Calculated properties

With r²SCAN+rVV10, we obtain for a surface O atom (bonded to Ga and In, and to Zn of the adsorbate; 0.4 Å below the adsorbate-free surface's top heavy atom; one of 2 alike) beside the adsorbed product of the step O-H* + O-ZnEt* → (O)2Zn* + C2H6 (earlier: ZnEt2 binds at O-H and loses Et as C2H6) on amorphous InGaZnO₄ with 6.9 OH groups/nm² (adsorbate coverage of 0.86 per nm²) (remark: one small patch, and a learned potential made the glass; the surface is metastable, as it has a lower form; the product may have lower forms) a bond length O-Ga of 1.87 Å, a bond length O-In of 2.04 Å and a bond length O-Zn (to the adsorbate) of 2.00 Å.